First-principles data

formula, system, method, remark, Φ at 4.8 adsorbates per nm² [eV], "mean net charge per adsorbate from Bader analysis, coverage 4.8 per nm² [e]"
an adlayer of (CH3)3CN on Si-terminated tetragonal MoSi2(112), 1.65 nm² cell, rev-vdW-DF2, "the surface itself rearranges; at best metastable in rev-vdW-DF2; a forced packing, past saturation", 4.04, -1.33